With r2SCAN+rVV10, we obtain for a sheet of CdWMoO6 a work function Φ of 4.7 eV. With MACE-MPA-0 (machine-learned potential), we obtain for Zr2MoWSi8 (space group C222) (remark: without LO-TO splitting) a top zone-centre optical mode of 371 cm-1. Calculations on Ag3O4V (space group #2) (under biaxial strain of +1% in the (001) plane) with r2SCAN yield a maximum distance from Ag to its first-shell neighbors of 2.387 Å and a strain along the (001) plane normal of -1.093 %. With HSE06, we obtain for Bi2O2Se (space group I4/mmm) a calculated energy band gap of 1.0 eV. With LDA, we obtain for MgO4Zn3 (space group #6) (Pm site ordering, fraction of unlike pairs = 38%) a lattice parameter along the a axis of 5.541 Å, a lattice parameter b of 3.217 Å, a c-axis length of 10.28 Å, a crystallographic density Dx of 5.157 g cm⁻³, a mean nearest-neighbour distance of 1.947 Å and an angle between the a and c axes of the conventional cell of 90.14 degrees. With LAK, we obtain for HfO7Pb3Zr (space group #107) (remark: doubtful: it includes the strain energy of another functional's geometry) a formation energy of -2.6 eV/atom. Calculations on Cu7In3 (space group #5) (uniaxial strain ε = -2% along [010]) with PBEsol yield a calculated energy band gap of 0.0 eV. With Tersoff (force field), we obtain for OZn (uniaxial strain ε = +1.5% along [11-20]) a strain energy per atom of 0.633 meV/atom and a uniaxial stress (tension positive) of 0.786 GPa. With PBEsol, we obtain for hcp Ag (space group P63/mmc) (started as hcp) a bulk modulus B of 119 GPa. Experiment gives Ag (fcc, Fm-3m) a bulk modulus of 103 GPa (isothermal). With HSE06, we obtain for wurtzite GaAs (space group P63mc) a calculated energy band gap of 1.0 eV. When GaAs (phase not stated) is measured, the band gap is 1.42 eV (approximate, undoped). Calculations on PtS8W3 (space group #187) with vdW-DF-cx yield a cell volume per atom of 18 Å³/atom. Calculations on GeSi3 (space group #156) with PBE yield a cell volume per atom of 21 Å³/atom. With PBEsol, we obtain for MgS4SeZn4 (space group #160) (under biaxial strain of -1.2% in the (0001) plane) a conduction-band effective mass of 0.17 m_e. Calculations on TeZn (space group #160) with PBE+D3(BJ) yield a formation energy of -0.4 eV/atom. Experimentally, TeZn (zincblende (B3), F-43m) has a formation enthalpy of -120 kJ/mol (298 K). With PBEsol, we obtain for CoCuNi2 (space group #12) (+2% (001) biaxial strain, out-of-plane dimension fixed) a magnetization M of 0.7 Bohr magnetons per atom. With r2SCAN+D3(BJ)-ATM, we obtain for Cu3Sn (space group #194) a calculated energy band gap of 0.0 eV. Measurements on Cu3Sn (phase not stated) find a band gap of 0 eV (a metal, no gap).